According to LDA, the (11-20) surface of PtPdSi4 [R-3m] (8.2 Å film) (remark: doubtful: it includes the strain energy of another functional's geometry) has a surface energy σ of 1.2 J/m². At the PBEsol level, orthorhombic Ag₃SeF₂(010) surface [Immm] (thickness t = 5.2 Å) shows a surface energy σ of 0.3 J/m². According to PBEsol+U, rhombohedral NaCrSe₂(11-20) surface [R3m] (thickness t = 9.3 Å) (remark: doubtful: it includes the strain energy of another functional's geometry) has a surface energy σ of 0.7 J/m². According to HSE06, rhombohedral BaRhCu₂(11-20) surface [R-3m] (thickness t = 4.3 Å) (remark: doubtful: it includes the strain energy of another functional's geometry) has a surface energy σ of 1.0 J/m². According to HSE06, orthorhombic Ba₂PtSi(010) surface [Amm2] (thickness t = 5.0 Å) (remark: doubtful: it includes the strain energy of another functional's geometry) has a surface energy σ of 0.4 J/m². At the PBEsol level, monoclinic Rb₂IrO₂F₄(110) surface [C2/m] (thickness t = 15.5 Å) shows a surface energy σ of 0.2 J/m². At the HSE06 level, orthorhombic Rh₄Pd(001) surface [Immm] (thickness t = 6.7 Å) (remark: doubtful: it includes the strain energy of another functional's geometry) shows a surface energy σ of 2.5 J/m². According to PBEsol, monoclinic Mg₂Sc₂MnS₆(110) surface [C2/m] (thickness t = 15.7 Å) has a surface energy σ of 0.8 J/m². At the LDA level, the (100) surface of In2AlPAs2 [I-4m2] (4.2 Å film) (remark: doubtful: it includes the strain energy of another functional's geometry) shows a surface energy σ of 0.7 J/m². At the MEAM (force field) level, orthorhombic Co₂Cu₅(100) surface [Immm] (thickness t = 3.7 Å) shows a surface energy σ of 1.5 J/m². According to r2SCAN, monoclinic Zn₂WO₄(001) surface [C2/c] (thickness t = 6.5 Å) (remark: doubtful: the cells may differ in a second way, such as a distortion that only some of them made, so their differences needn't come from the stated change) has a surface energy σ of 0.9 J/m². At the PBEsol level, tetragonal EuCuGa₃(100) surface [I4mm] (thickness t = 4.2 Å) (remark: not the ground state) shows a surface energy σ of 1.2 J/m². At the SevenNet-l3i5 (machine-learned potential) level, monoclinic Au₄Ag₅In(100) surface [C2/m] (thickness t = 14.5 Å) shows a surface energy σ of 0.9 J/m². At the PET-OMat-S (machine-learned potential) level, rock-salt holmium monoantimonide(110) surface (thickness t = 4.3 Å) shows a surface energy σ of 0.9 J/m². According to optPBE-vdW, rhombohedral Ta₂NbWC₃(11-20) surface [R3m] (thickness t = 7.7 Å) (remark: doubtful: it includes the strain energy of another functional's geometry) has a surface energy σ of 3.3 J/m². According to r²SCAN+rVV10, tetragonal MgMnGe(100) surface [P4/nmm] (thickness t = 9.6 Å) (remark: doubtful: it includes the strain energy of another functional's geometry) has a surface energy σ of 1.4 J/m². At the HISS level, monoclinic AuAlS₂(110) surface [P2/c] (thickness t = 6.3 Å) (remark: doubtful: it includes the strain energy of another functional's geometry) shows a surface energy σ of 0.3 J/m². According to r²SCAN+SOC, hexagonal SrRhAs(11-20) surface [P6₃/mmc] (thickness t = 6.2 Å) (remark: doubtful: it includes the strain energy of another functional's geometry) has a surface energy σ of 1.0 J/m². At the optB88-vdW level, the (110) surface of Hf2Au3Cu [P4mm] (9.8 Å film) (remark: doubtful: it includes the strain energy of another functional's geometry) shows a surface energy σ of 1.4 J/m². At the PBEsol level, rhombohedral TiW₆(11-20) surface [R-3] (thickness t = 5.9 Å) shows a surface energy σ of 3.9 J/m². According to HSE12s, scheelite lutetium vanadate(101) surface (thickness t = 4.5 Å) (remark: doubtful: it includes the strain energy of another functional's geometry) has a surface energy σ of 0.7 J/m². At the SG4 level, the (10-10) surface of FrRb2Br3 [P-3m1] (4.3 Å film) (remark: doubtful: it includes the strain energy of another functional's geometry) shows a surface energy σ of 0.2 J/m². At the optPBE-vdW level, orthorhombic Ni₂CuAl(110) surface [Pmmm] (thickness t = 10.3 Å) shows a surface energy σ of 1.7 J/m². At the PBEsol level, trigonal Au₃In₄Bi₃(11-20) surface [P3m1] (thickness t = 6.7 Å) shows a surface energy σ of 0.5 J/m². According to PBEsol, orthorhombic Ti₃Ru(010) surface [Cmcm] (thickness t = 17.7 Å) has a surface energy σ of 2.1 J/m². According to HISS, hexagonal VPd₃(0001) surface [P6₃/mmc] (thickness t = 8.8 Å) (remark: doubtful: it includes the strain energy of another functional's geometry) has a surface energy σ of 1.1 J/m². At the HSEsol+SOC level, trigonal WMoCr(11-20) surface [P3m1] (thickness t = 4.3 Å) (remark: doubtful: it includes the strain energy of another functional's geometry) shows a surface energy σ of 3.6 J/m². At the HSE06 level, rhombohedral RbWCl₆(11-20) surface [R-3m] (thickness t = 4.7 Å) (remark: doubtful: it includes the strain energy of another functional's geometry) shows a surface energy σ of 0.0 J/m². According to WC, monoclinic RhIr₂Te₆(110) surface [C2/m] (thickness t = 7.9 Å) (remark: doubtful: it includes the strain energy of another functional's geometry) has a surface energy σ of 1.1 J/m². At the EAM (force field) level, the (100) surface of TaW5 [C2/m] (14.3 Å film) shows a surface energy σ of 2.9 J/m². According to HSE06, the (110) surface of YAlC [Cmcm] (13.0 Å film) (remark: doubtful: it includes the strain energy of another functional's geometry) has a surface energy σ of 2.2 J/m². At the PBEsol level, monoclinic PdCu₄(010) surface [C2/m] (thickness t = 3.7 Å) shows a surface energy σ of 1.9 J/m².